Within r2SCAN meta-GGA, NaBa4B3N6 in Im-3m is found to have a bulk/shear modulus ratio of 2.13, a longitudinal speed of sound of 4.89 km s⁻¹, a transverse sound velocity of 2.63 km s⁻¹, a mean sound velocity vm of 2.93 km s⁻¹, a characteristic Debye temperature Θ of 335 K and a theoretical minimum κL of 0.83 W/m-K.
Sc4Rh3Cu in P4/mmm was studied in r2SCAN meta-GGA (remark: metallic, and in good metals electrons carry most of the heat), where its bulk/shear modulus ratio equals 2.26, its longitudinal speed of sound equals 5.53 km s⁻¹, its transverse sound velocity equals 2.92 km s⁻¹, its mean sound velocity vm equals 3.26 km s⁻¹, its characteristic Debye temperature Θ equals 380 K and its theoretical minimum κL equals 0.97 W/m-K.
Er2Mo2C3 in C2/m was studied in r2SCAN meta-GGA (remark: metallic, and in good metals electrons carry most of the heat), where its bulk/shear modulus ratio equals 1.94, its longitudinal speed of sound equals 5.61 km s⁻¹, its transverse sound velocity equals 3.10 km s⁻¹, its mean sound velocity vm equals 3.46 km s⁻¹, its characteristic Debye temperature Θ equals 422 K and its theoretical minimum κL equals 1.1 W/m-K.
CaIn5Ga in P4/mmm was studied in r2SCAN meta-GGA (remark: metallic, and in good metals electrons carry most of the heat), where its bulk/shear modulus ratio equals 3.68, its longitudinal speed of sound equals 3.06 km s⁻¹, its transverse sound velocity equals 1.37 km s⁻¹, its mean sound velocity vm equals 1.54 km s⁻¹, its characteristic Debye temperature Θ equals 155 K and its theoretical minimum κL equals 0.37 W/m-K.
Within r2SCAN meta-GGA, Ti4V3Mo4 in C2/m (remark: metallic, and in good metals electrons carry most of the heat) is found to have a bulk/shear modulus ratio of 2.70, a longitudinal speed of sound of 5.75 km s⁻¹, a transverse sound velocity of 2.86 km s⁻¹, a mean sound velocity vm of 3.21 km s⁻¹, a characteristic Debye temperature Θ of 384 K and a theoretical minimum κL of 1.0 W/m-K.
Within r2SCAN meta-GGA, Nb3Mn8In in Cm (remark: metallic, and in good metals electrons carry most of the heat) is found to have a bulk/shear modulus ratio of 1.09, a longitudinal speed of sound of 5.04 km s⁻¹, a transverse sound velocity of 3.23 km s⁻¹, a mean sound velocity vm of 3.55 km s⁻¹, a characteristic Debye temperature Θ of 429 K and a theoretical minimum κL of 1.1 W/m-K.
Ti2CuSi2 in C2/m was studied in r2SCAN meta-GGA (remark: metallic, and in good metals electrons carry most of the heat), where its bulk/shear modulus ratio equals 1.83, its longitudinal speed of sound equals 7.36 km s⁻¹, its transverse sound velocity equals 4.14 km s⁻¹, its mean sound velocity vm equals 4.60 km s⁻¹, its characteristic Debye temperature Θ equals 567 K and its theoretical minimum κL equals 1.5 W/m-K.
Within r²SCAN+rVV10, SnH5C2PO3 in Cc is found to have a bulk/shear modulus ratio of 1.58, a longitudinal speed of sound of 3.29 km s⁻¹, a transverse sound velocity of 1.93 km s⁻¹, a mean sound velocity vm of 2.14 km s⁻¹, a characteristic Debye temperature Θ of 286 K and a theoretical minimum κL of 0.80 W/m-K.